When the band of the bend of SiH bonded to Cl and two Si (the lower in wavenumber of 2 such; one mode per cell) at the reacting site before the step Cl* + H* → HCl(g) (with one atom from each of two neighbouring top atoms that aren't dimerised (SiH-Cl and GeH-H); each site atom also has an outer H) on (2×1) Si(001) with H termination everywhere else (2.4 nm² supercell) is calculated with rev-vdW-DF2, the harm. freq. is 622 1/cm. When the band of the bend of OH bonded to Si (the lower in wavenumber of 2 such; one mode per cell) at the reacting site after the step O-SiHCl2* + H2O → O-SiHCl(OH)* + HCl (earlier: SiHCl3 binds at O-H and loses Cl as HCl) on amorphous SiO2 surface carrying 4.1 × 10¹⁴ OH/cm² (1.5 nm² supercell) is calculated with r2SCAN+rVV10 (remark: such values missed their lab check in r2SCAN+rVV10; one small patch, and a learned potential made the glass; the product may have lower forms), the harm. freq. is 1098 1/cm and the harmonic wavenumber after deuteration (H → D) is 824 1/cm.